Simulation summary

orthorhombic In5As3Se3 (space group #25) was studied in r2SCAN+rVV10, where its ρ equals 5.38 g/cm^3, its energy relative to competing phases equals 14 meV/atom and its atomization energy per atom equals 3.25 eV atom⁻¹. Within r²SCAN, tetragonal CeIn2Bi (space group #123) is found to have a ρ of 8.63 g/cm^3, an atomization energy per atom of 3.34 eV atom⁻¹ and a D(EF) of 0.65 per eV per atom. hexagonal La23HfAl72 (space group #187) was studied in r²SCAN, where its ρ equals 4.15 g/cm^3, its energy relative to competing phases equals 14 meV/atom, its atomization energy per atom equals 4.17 eV atom⁻¹ and its D(EF) equals 0.36 per eV per atom. orthorhombic MnRuAs2 (space group #26) was studied in r²SCAN, where its ρ equals 8.14 g/cm^3, its energy relative to competing phases equals 82 meV/atom, its atomization energy per atom equals 4.16 eV atom⁻¹ and its D(EF) equals 0.43 per eV per atom. Within r2SCAN+rVV10, trigonal K2SnSb2Se6 (space group #147) is found to have a ρ of 4.56 g/cm^3, an energy relative to competing phases of 8 meV/atom and an atomization energy per atom of 3.17 eV atom⁻¹. Within r²SCAN, orthorhombic Pd5Cd3 (space group #65) is found to have a ρ of 11.00 g/cm^3, an energy relative to competing phases of -1 meV/atom, an atomization energy per atom of 3.36 eV atom⁻¹ and a D(EF) of 0.29 per eV per atom. SrNi3Ge2 (space group P63/mmc) was studied in r²SCAN, where its ρ equals 6.83 g/cm^3, its energy relative to competing phases equals 5 meV/atom, its atomization energy per atom equals 4.36 eV atom⁻¹ and its D(EF) equals 0.43 per eV per atom. Within r²SCAN, LaPd4Si2 (space group P42/mnm) is found to have a ρ of 8.65 g/cm^3, an energy relative to competing phases of 49 meV/atom, an atomization energy per atom of 5.06 eV atom⁻¹ and a D(EF) of 0.50 per eV per atom. Within r²SCAN, monoclinic Ba3Nd4O9 (space group #9) is found to have a ρ of 6.93 g/cm^3 and an energy relative to competing phases of 61 meV/atom. Cd2Ge2Sb3P (space group C2) was studied in r2SCAN+rVV10, where its ρ equals 5.56 g/cm^3, its energy relative to competing phases equals 62 meV/atom and its atomization energy per atom equals 2.85 eV atom⁻¹. rhombohedral KMg5Sn2 (space group #166) was studied in r²SCAN, where its ρ equals 3.00 g/cm^3, its energy relative to competing phases equals 56 meV/atom, its atomization energy per atom equals 2.14 eV atom⁻¹ and its D(EF) equals 0.35 per eV per atom. TiTaN3 (space group P21/c) was studied in HSE06, where its ρ equals 9.47 g/cm^3 and its energy relative to competing phases equals 195 meV/atom. Within r²SCAN, rhombohedral DyTaC2 (space group #166) is found to have a ρ of 11.64 g/cm^3, an energy relative to competing phases of -53 meV/atom and a D(EF) of 0.15 per eV per atom. CuCdAsO4 (space group Cmcm) was studied in r²SCAN, where its ρ equals 5.97 g/cm^3, its energy relative to competing phases equals 54 meV/atom and its atomization energy per atom equals 3.92 eV atom⁻¹. Within r²SCAN, rhombohedral sodium hexafluoroscandate (space group #146) is found to have a ρ of 2.85 g/cm^3, an energy relative to competing phases of -16 meV/atom and an atomization energy per atom of 4.76 eV atom⁻¹. Measurements on Na3ScF6 (β, P21/c) find a density of 2.87 g/cm³ (X-ray density, X-ray diffraction). cubic RuSn (space group #198) was studied in r²SCAN, where its ρ equals 10.65 g/cm^3, its energy relative to competing phases equals 89 meV/atom and its atomization energy per atom equals 4.81 eV atom⁻¹.